Calculated properties

cubic calcium zirconate (Pm-3m, No. 221) was studied in mBJ, where its mean electron mass equals 0.62 electron masses.
Within PBEsol+D3(BJ), CaSO4 (calcium sulfate) (F-43m, No. 216) (under uniaxial strain of +2% in the [111] direction) is found to have a mean electron mass of 0.53 electron masses.
Cs2LiVO4 (Cmc21) (+2% biaxial strain in the (001) plane, other dimensions held) was studied in PBE+U (remark: doubtful), where its mean electron mass equals 4.09 electron masses.
Cs2ClBr (R-3m, No. 166) was studied in PBEsol+D3(BJ), where its mean electron mass equals 0.37 electron masses.
Within LDA, Ga3P2As (Cc, No. 9) (biaxially strained by -3% in the (001) plane, cell otherwise fixed) (remark: doubtful) is found to have a mean electron mass of 0.37 electron masses.
Within PBE+D3, GaAl2NP2 (I-4m2, No. 119) is found to have a mean electron mass of 0.12 electron masses.
half-Heusler TaFeSb (F-43m) (-3% uniaxial strain along [110]) was studied in LDA (remark: doubtful), where its mean electron mass equals 0.33 electron masses.
Within RPBE, Ga6AlP3As4 (R3m, No. 160) (biaxial ε_∥ = +2%, (0001) plane) is found to have a mean electron mass of 0.19 electron masses.
TiSiO4 (Cmmm) (at 5 GPa) was studied in GLLB-SC, where its mean electron mass equals 1.07 electron masses.
GaAl3As4 (Cc, No. 9) was studied in PBEsol (remark: doubtful), where its mean electron mass equals 0.10 electron masses.
Within LDA, ScGe2SbTe5 (P3m1, No. 156) (remark: doubtful) is found to have a mean electron mass of 0.26 electron masses.
CsRbPt3S4 (Cmmm, No. 65) was studied in r2SCAN, where its mean electron mass equals 1.01 electron masses.